{"compound": "zincblende gallium(III) arsenide", "system": "Cd_Ga, 1 in 16", "method": "GGA-PBEsol", "remark": "doubtful: it includes the strain energy of another functional's geometry", "substitutional energy [eV]": 1.02}